DFT results

r2SCAN+rVV10 gives the 193Ir Mössbauer spectrum of IIrS [Pmmn] an isomer shift against Ir metal (Ir) of -0.64 mm/s.
DFT-r2SCAN predicts that Pt2CuSn4 [R-3m] has a states at the Fermi level per eV per atom of its element (Pt 5d) of 0.19, a states at the Fermi level per eV per atom of its element (Cu 3d) of 0.14, a states at the Fermi level per eV per atom of its element (Sn 5s) of 0.085 and a states at the Fermi level per eV per atom of its element (Sn 5p) of 0.33.
DFT-HSE06 predicts that spinel Co₂MnS₄ has a theoretical band gap of 1.80 eV.
DFT-r2SCAN predicts that RhCuGa4 [I41/amd] has an interband ε2 (0.5 eV) of 81, an interband ε2 (0.75 eV) of 45, an interband ε2 (1 eV) of 39, an interband ε2 (1.25 eV) of 22, an interband ε2 (1.5 eV) of 13 and an interband ε2 (2 eV) of 10.
DFT-r2SCAN predicts that Co2FeSi [P4/mmm] has a field gradient Vzz (Co) of 2.16 ×10²¹ V/m², a field gradient's asymmetry (Co) of 0.79, a quadrupole coupling size (Co) of 21.9 MHz, a highest NQR line (Co) of 4.39 MHz, a field gradient Vzz (Fe) of -3.35 ×10²¹ V/m² and a field gradient's asymmetry (Fe) of 0.00.
DFT-r2SCAN predicts that Au₈In₂Zn [Immm] has a colour CIELAB (L*) of 89, a colour CIELAB (a*) of 0.00, a colour CIELAB (b*) of 5 and a colour CIELAB (C*) of 5.
DFT-HSE06 predicts that NaPtIrO6 [P-31c] has a theoretical band gap of 0.27 eV.
DFT-r2SCAN predicts that Ir₇Ti [Fm3̄m] (remark: metallic, and in good metals electrons carry most of the heat) has an electronic thermal conductivity by Wiedemann Franz at 300 K of 80 W/(m K), a bulk over shear modulus of 1.55, a longitudinal sound speed of 5.65 km/s, a transverse sound speed of 3.33 km/s, a mean sound speed of 3.69 km/s, a Debye temperature of 453 K and a minimum lattice thermal conductivity of 1.2 W/(m K).
DFT-r2SCAN predicts that BGaTa₂ [P6₃/mmc] has an absorption of a small sphere in water (400 to 700 nm) of 12 μm²/μm³ and an absorption of a small sphere in water (700 to 1350 nm) of 5.4 μm²/μm³.
DFT-r2SCAN gives AuCaRh [Imma] an interband ε2 (0.5 eV) of 67, an interband ε2 (0.75 eV) of 41, an interband ε2 (1 eV) of 39, an interband ε2 (1.25 eV) of 36, an interband ε2 (1.5 eV) of 26 and an interband ε2 (2 eV) of 18.
DFT-HSE06 predicts that Ag₃Br₄Na [I4̄2m] has a theoretical least direct gap of 2.96 eV and a theoretical band gap with spin-orbit coupling of 2.91 eV.
DFT-r2SCAN gives Ag₂F₆GaPd [P1̄] a bulk modulus of 70 GPa.
DFT-r2SCAN gives K2Mg2Si2O7 [P-31m] a bulk over shear modulus of 1.52, a longitudinal sound speed of 8.32 km/s, a transverse sound speed of 4.93 km/s, a mean sound speed of 5.46 km/s, a Debye temperature of 723 K and a minimum lattice thermal conductivity of 2.0 W/(m K).
DFT-r2SCAN gives LiRbS₂Zn [I4̄m2] a formation energy of -1.32 eV per atom.
DFT-r2SCAN predicts that Nb₁₄WZr [Cmmm] has a width of hyperbolic range of 0.00 eV and a mean interband ε2 from 800 to 2500 nm of 18.
DFT-HSE06 predicts that BaGeS2 [P21/c] has a theoretical least direct gap of 2.61 eV and a theoretical band gap with spin-orbit coupling of 2.60 eV.
DFT-r2SCAN gives the 193Ir Mössbauer spectrum of Ca2Ni3IrGa4 [P-4m2] an isomer shift against Ir metal (Ir) of 0.30 mm/s.
DFT-r2SCAN predicts that Al₅Co₄Zn [P4/mmm] (remark: metallic, and in good metals electrons carry most of the heat) has a bulk over shear modulus of 1.57, a longitudinal sound speed of 6.86 km/s, a transverse sound speed of 4.02 km/s, a mean sound speed of 4.46 km/s, a Debye temperature of 579 K and a minimum lattice thermal conductivity of 1.6 W/(m K).
DFT-r2SCAN gives GdLaS₂ [R3̄m] a net magnetic moment of 0.00 μB per atom.
r2SCAN+rVV10 predicts that BaBiPt₂Sb [P2₁/m] has a nearest neighbours (Pt–Sb) of 2.65 Å, a nearest neighbours (Pt–Bi) of 2.81 Å and a nearest neighbours (Ba–Pt) of 3.28 Å.
r2SCAN+U predicts that NiO₆Si₂Zn [C2/c] has a formation energy of -2.46 eV per atom.
DFT-r2SCAN gives Ag₃CuHf₂ [P4mm] an elastic constant (C11) of 149 GPa, an elastic constant (C12) of 143 GPa, an elastic constant (C13) of 109 GPa, an elastic constant (C33) of 187 GPa, an elastic constant (C44) of 60.9 GPa and an elastic constant (C66) of 105 GPa.
DFT-r2SCAN predicts that AmBaO₈P₂ [C2/c] has an electrons per atom (filled shells, Ba 5p) of 6.0, a band centre from the valence band top (filled shells, Ba 5p) of -10.41 eV, an electrons per atom (filled shells, Am 6d) of 1.3, a band centre from the valence band top (filled shells, Am 6d) of -4.08 eV, an electrons per atom (filled shells, Am 5f) of 5.8 and a band centre from the valence band top (filled shells, Am 5f) of -1.26 eV.
DFT-r2SCAN gives IrMg₃ [Pnma] a plasma frequency of 4.11 eV, a rms Fermi velocity of 6.14 ×10⁵ m/s, a resistivity times mean free path of 18.8 ×10⁻¹⁶ Ω m², a lowest plasma frequency of 3.98 eV, a highest plasma frequency of 4.33 eV and a resistivity times mean free path along best axis of 17.3 ×10⁻¹⁶ Ω m².
r2SCAN+U gives NiCoGaO4 [P4122] a mean Bader charge (Ni) of 1.33 e, a mean Bader charge (Co) of 1.55 e, a mean Bader charge (Ga) of 1.92 e and a mean Bader charge (O) of -1.20 e.
r2SCAN+rVV10 predicts that CaGeTe₂ [Pm] has a bulk modulus of 35 GPa.
DFT-HSE06 gives Cl₆InSrY [P3̄1c] a theoretical band gap of 4.42 eV.
r2SCAN shifted to the HSE06 gap gives Sr3MgRu2O9 [P-3m1] a refractive index at 589 nm (across c) of 2.65 and a refractive index at 589 nm (along c) of 2.75.
DFT-r2SCAN gives Fe₂PSi [Pmc2₁] a net magnetic moment of 0.00 μB per atom.
DFT-HSE06 gives Ag2Sn3Se6 [C2/m] a theoretical band gap of 0.00 eV.
DFT-r2SCAN predicts that FePt₃Zn₂ [P4/mmm] has a sizes of spin moments (with spin-orbit coupling, Fe) of 3.41 μB and a net spin moment (with spin-orbit coupling) of 3.87 μB per formula unit.
DFT-r2SCAN predicts that InMgPdSc [F4̄3m] has a plasma frequency of 2.46 eV, a rms Fermi velocity of 3.77 ×10⁵ m/s and a resistivity times mean free path of 32.0 ×10⁻¹⁶ Ω m².